Relaxed structures from a DFT study of an In dangling bond (backed by two P and one O) near the interface of Al2O3 on In-terminated InP(001)

They can include metastable forms and reference structures, such as a clean host or a free molecule. Learned potentials proposed many of the starting structures, and made any amorphous part.

A reaction's end (Al58H2In56O98P48, charge +1, net moment 1 μB), relaxed in HSE06:
262
Lattice="11.8136 0 0 0 11.8136 0 0.3338 0.4991 31.6408" pbc="T T T"
In 6.422 5.714 0.015
In 0.501 0.128 0.08
O 7.876 10.834 0.115
In 8.973 3.075 0.167
In 2.736 3.331 0.241
In 11.492 6.317 0.182
In 6.072 0.035 0.446
In 8.915 9.226 0.911
In 2.922 9.094 0.983
P 4.509 4.751 1.558
P 7.41 1.781 1.706
P 10.286 4.658 1.7
P 1.532 1.716 1.816
P 1.353 7.421 1.847
P 7.305 7.485 1.763
P 10.631 10.778 1.859
P 4.537 10.637 2.031
In 5.891 3.275 3.142
In 8.962 0.312 3.201
In 11.816 3.2 3.182
In 3.058 6.08 3.214
In 8.839 6.101 3.248
In 0.038 9.118 3.311
In 2.967 0.335 3.375
In 5.966 8.993 3.357
P 4.529 1.785 4.729
P 10.363 1.78 4.739
P 1.538 4.627 4.672
P 7.373 4.65 4.725
P 10.351 7.592 4.702
P 7.491 10.576 4.668
P 4.415 7.589 4.771
P 1.543 10.569 4.778
In 5.993 0.234 6.146
In 0.067 6.133 6.137
In 11.837 0.257 6.178
In 2.997 3.195 6.197
In 8.878 3.217 6.203
In 5.939 6.133 6.211
In 2.993 9.105 6.248
In 8.918 9.1 6.182
P 10.395 4.685 7.642
P 1.52 1.714 7.661
P 7.429 1.714 7.664
P 4.463 4.664 7.681
P 1.499 7.609 7.667
P 7.425 7.635 7.655
P 4.5 10.598 7.652
P 10.38 10.58 7.662
In 3.002 0.238 9.122
In 8.915 0.253 9.127
In 5.953 3.19 9.13
In 11.853 3.197 9.117
In 2.985 6.141 9.126
In 8.932 6.17 9.105
In 5.948 9.108 9.123
In 11.839 9.091 9.13
P 4.47 1.722 10.603
P 10.397 1.723 10.611
P 1.502 4.683 10.605
P 7.461 4.682 10.572
P 4.475 7.605 10.588
P 10.385 7.615 10.633
P 1.507 10.574 10.59
P 7.42 10.595 10.583
In 2.978 3.2 12.043
In 5.999 6.157 12.038
In 2.953 9.051 12.021
In 8.885 9.123 12.041
In 11.862 0.233 12.086
In 5.968 0.264 12.059
In 8.938 3.234 12.058
In 11.864 6.134 12.115
P 4.44 10.544 13.432
P 7.466 1.761 13.52
P 4.527 4.647 13.49
P 7.419 7.664 13.542
P 10.325 10.59 13.533
P 1.506 1.761 13.551
P 10.386 4.668 13.622
P 1.497 7.645 13.603
In 3.075 6.134 14.915
In 2.999 12.012 14.888
In 8.904 0.304 15.037
In 5.912 3.12 14.991
In 8.996 6.302 15.018
In 11.657 9.033 15.044
In 5.948 9.205 14.955
In 11.745 3.087 15.113
P 1.349 10.7 16.348
P 4.738 1.33 16.392
P 1.815 4.421 16.359
P 7.292 4.862 16.378
P 4.508 7.638 16.454
P 7.301 10.74 16.46
P 10.664 1.325 16.586
P 10.506 7.478 16.68
H 8.148 4.163 17.278
In 2.824 9.099 17.523
In 8.85 9.11 17.537
In 3.138 2.663 17.651
In 6.24 6.546 17.934
In 9.329 2.443 18.422
In 1.534 5.7 18.396
O 1.427 7.744 18.404
In 6.087 12.053 18.451
O 7.303 8.117 18.613
In 1.018 11.721 18.657
O 1.565 1.916 18.865
O 7.787 1.231 19.229
O 4.391 3.313 19.166
O 2.672 10.369 19.21
O 8.599 10.215 19.391
O 3.277 5.942 19.693
O 4.357 0.696 19.756
O 5.609 10.221 19.817
O 5.976 5.871 19.927
Al 0.834 8.318 19.917
Al 7.125 9.287 19.929
O 0.709 4.567 19.955
Al 4.577 4.793 20.014
O 11.185 9.236 20.007
Al 1.114 2.853 20.287
Al 3.977 10.866 20.32
O 11.564 11.689 20.269
Al 10.031 10.667 20.38
Al 4.381 2.216 20.773
O 11.797 7.048 20.872
Al 7.905 1.378 21.021
O 11.351 2.455 20.98
O 2.257 8.341 21.012
O 6.229 2.179 21.146
Al 3.057 6.816 21.211
O 2.582 2.911 21.268
O 9.499 0.461 21.372
Al 0.409 5.48 21.439
O 7.114 8.233 21.402
Al 6.174 6.705 21.528
O 4.725 4.014 21.595
O 8.504 3.061 21.677
Al 10.807 8.404 21.662
O 9.464 9.649 21.745
Al 11.323 0.8 21.897
O 3.157 10.649 21.966
Al 10.217 3.246 22.144
Al 6.676 3.657 22.148
O 2.087 5.63 22.142
O 4.521 6.891 22.124
O 7.256 11.927 22.181
O 4.248 1.143 22.36
O 10.845 4.897 22.385
O 6.883 5.431 22.542
O 1.215 0.908 22.575
Al 3.028 4.056 22.622
Al 2.115 9.275 22.565
O 9.737 7.403 22.677
O 0.295 9.118 22.677
Al 8.34 8.6 22.755
Al 5.911 1.042 22.863
Al 8.911 11.476 23.05
Al 2.821 12.109 23.026
O 10.797 11.478 23.297
O 10.944 2.27 23.424
O 6.463 2.656 23.587
Al 10.161 6.023 23.671
O 2.818 8.081 23.72
O 1.551 3.728 23.769
O 4.101 4.732 23.889
O 8.444 9.985 23.944
Al 1.019 2.03 23.992
Al 3.748 6.542 24.02
Al 11.76 10.252 24.03
O 7.515 7.703 24.07
O 8.769 1.117 24.156
O 1.783 10.342 24.213
Al 7.143 6.009 24.265
O 8.852 5.185 24.449
O 6.093 0.426 24.617
O 2.749 1.232 24.56
O 11.649 6.353 24.585
Al 7.275 1.724 24.828
Al 1.112 5.102 24.887
O 5.25 6.836 24.875
Al 10.229 1.625 25.114
Al 2.362 8.948 25.209
O 12.016 1.431 25.427
Al 4.979 4.531 25.411
O 6.714 4.747 25.424
O 2.548 5.959 25.379
Al 8.103 8.943 25.356
O 10.956 9.561 25.425
O 6.305 9.565 25.63
O 9.395 7.583 25.767
Al 8.454 4.128 25.916
Al 11.311 7.769 25.887
O 10.159 3.325 25.965
Al 3.643 1.387 26.096
O 4.559 2.95 26.146
Al 5.363 8.154 26.081
Al 6.032 11.239 26.095
O 7.774 2.499 26.261
O 1.204 8.31 26.344
O 3.68 8.742 26.325
O 9.677 0.464 26.497
O 0.991 4.283 26.459
O 4.52 11.81 26.767
O 8.554 9.719 26.931
Al 10.223 10.523 26.908
Al 0.7 0.983 27.021
O 4.447 5.315 27.011
Al 2.572 5.082 27.164
O 11.06 6.542 27.207
O 6.545 7.439 27.245
O 12.017 11.179 27.243
O 2.342 1.436 27.326
Al 11.358 3.597 27.252
Al 9.293 6.647 27.259
O 8.614 5.049 27.449
O 6.89 12.096 27.426
Al 8.383 1.291 27.613
Al 2.559 8.095 27.726
Al 4.767 3.64 27.908
O 11.482 2.003 28.049
O 1.89 6.438 28.102
Al 5.528 6.32 28.265
Al 7.641 8.857 28.289
O 3.029 3.793 28.375
O 10.789 9.429 28.427
O 4.134 7.557 28.492
O 4.842 2.075 28.639
O 6.126 4.621 28.63
Al 12.056 6.14 28.573
O 6.076 9.67 28.646
Al 5.351 12.177 28.561
O 8.821 7.474 28.683
O 8.538 2.684 28.763
O 11.646 4.437 28.823
O 1.972 9.534 28.828
Al 0.379 10.379 28.78
Al 7.851 4.255 28.923
Al 3.025 1.923 28.961
O 9.184 12.133 29.048
Al 10.626 1.239 29.436
O 3.659 11.948 29.35
Al 5.137 8.543 29.563
Al 10 8.406 29.692
O 11.458 7.119 29.823
O 8.466 9.549 29.777
O 6.061 7.072 29.933
O 11.765 11.725 29.9
Al 2.993 10.498 29.96
Al 8.018 11.212 30.004
O 6.422 12.033 30.035
O 1.693 2.151 30.145
Al 0.538 3.501 30.19
O 8.08 4.831 30.629
O 10.871 2.508 30.731
O 4.125 9.353 30.698
H 4.226 3.048 30.839
O 1.261 4.746 31.2
O 10.364 8.451 31.44
O 2.082 10.826 31.415
